DFT results

Crystal  Symmetry  System  Theory  Remark  Result
trigonal WTi₂C₂Si  P3m1  point defect Mn_Ti (site 3 of 4), 1-in-16 replacement  PBEsol  doubtful: the cells may differ in a second way, such as a distortion that only some of them made, so their differences needn't come from the stated change  electronic density of states near the Fermi level (within about 0.4 eV) 0.420 states/eV per atom
Mo3P  C2  S substituting for P, 1 in 8  HSE06  doubtful: it includes the strain energy of another functional's geometry  substitution energy E_sub 1.2 eV
GaAlNAs  P2221  (110) surface, 10.7 Å film  HSEsol  -  computed E_g 0.7 eV
TiAg4  I4/m  (100) surface, 16.1 Å film  rev-vdW-DF2  -  computed E_g 0.0 eV
NbCuAl  I4mm  (110) surface, 8.1 Å film  r2SCAN  -  work function Φ 4.3 eV
Sn5Si7  Pmm2  neutral Si vacancy (site 4 of 7), 24-atom cell  rSCAN  -  computed electronic gap between occupied and empty levels 0.000 eV
orthorhombic CdTiN₂  Pna2₁  -  r2SCAN  -  formation energy -0.9 eV/atom
tetragonal La₂ScZn(110) slab  P4mm  thickness t = 7.5 Å  PBEsol  -  work function Φ 3.1 eV
tetragonal LaYAg₂  P4/mmm  -  PBEsol  -  bulk modulus K 66 GPa
TaV5Nb  P-1  -  v2-sregTM  -  electronic density of states near the Fermi level (within about 0.4 eV) 1.517 states/eV per atom
monoclinic Bi₃SbS₂Se₄  Pm  -  HSE06+D3(BJ)  -  computed E_g 1.0 eV
tetragonal HfRuPtSi₂(100) slab  I4̄m2  thickness t = 3.9 Å  PET-OMat-S (machine-learned potential)  -  surface energy σ 1.8 J/m^2
orthorhombic Cu₃VS₂Te₂  Cmm2  -  r2SCAN  -  unit cell dimension a 7.798 Å; b-axis length 8.201 Å; length of lattice vector c 5.619 Å
Sc3Ga5N8  I-4m2  -  MACE-MPA-0+D3(BJ) (machine-learned potential)  -  Voigt–Reuss–Hill shear modulus 58.69 GPa; isotropic Young's modulus in the Voigt–Reuss–Hill (VRH) scheme 155.5 GPa; maximum phonon frequency at Γ (simulation cell) 650.2 cm⁻¹; excess enthalpy over a mechanical mixture of F4̄3m ScN and F4̄3m GaN 81.76 meV/atom; Voigt-Reuss-Hill Poisson ratio ν_VRH 0.325; longitudinal wave speed c_L in a polycrystal 6.744 km/s
monoclinic NaRuBi₂O₆(001) slab  P2₁/c  thickness t = 16.0 Å  HSE06  not the ground state  average nearest-neighbor distance ⟨d_NN⟩ 2.030 Å; slab thickness d between the centres of the outermost atoms 15.62 Å; min. internuclear distance 1.797 Å
orthorhombic TlIn₄I₅(100) slab  Immm  thickness t = 4.8 Å  HSE06  -  surface energy σ 0.1 J/m^2
Ga4AlP2Sb3  Cm  -  r2SCAN  -  unit cell dimension a 7.203 Å; b-axis length 4.161 Å; length of lattice vector c 17.14 Å
rhombohedral IrCo₂Pt(112̄0) slab  R3̄m  thickness t = 5.3 Å  SevenNet-0 (machine-learned potential)  -  surface energy σ 2.5 J/m^2
Y3Sc2  R-3m  neutral Y-on-Sc antisite, 35-atom cell  HSE06  -  electronic density of states near the Fermi level (within about 0.4 eV) 1.303 states/eV per atom
trigonal V₂CoNi₂Si₄  P3m1  -  MACE-MPA-0 (machine-learned potential)  -  V/N 14 Å3/atom
TiPdNi2Ge2  P4mm  Ga substituting for Ge (next to 4 Ni, 4 Pd and 1 Ti), 1 in 8  LDA  doubtful: it includes the strain energy of another functional's geometry  substitution energy E_sub 0.1 eV
monoclinic Pb₃S₂Se(010) slab  P2₁/m  thickness t = 12.0 Å  GAM  -  electron affinity 2.8 eV
SrLa3MgIn3  R3m  -  r2SCAN  -  V/N 32 Å3/atom
Sn3Si13  R3m  neutral Sn vacancy (site 2 of 3), 48-atom cell, Si-rich  r2SCAN  doubtful  formation energy 3.3 eV